HSE06 on r²SCAN geometries predicts that an H atom (neighbours In at 1.82 Å (which has 4 O), In at 1.95 Å (5 O); nearest O at 2.85 and 2.93 Å) at an O vacancy holding one H (charge +1; as H on metal; the missing O was bonded to 2 In and 1 Ga; nearest metals In at 2.1 Å, In at 2.2 Å, Ga at 2.9 Å, Zn at 3.8 Å and Zn at 4.1 Å) in InGaZnO4 in a low-density amorphous state at 5.53 g/cm³ (remark: such values missed their lab check, which had only other elements; a learned potential made the glass) has a ²H C_Q of 0.068 MHz and an asymmetry parameter of the nuclear quadrupole interaction of 0.17.